First-principles data

Within G0W0 with spin-orbit coupling, BiSb3Se6 (P2_1/m) is found to have a calculated band gap of 1.2 eV.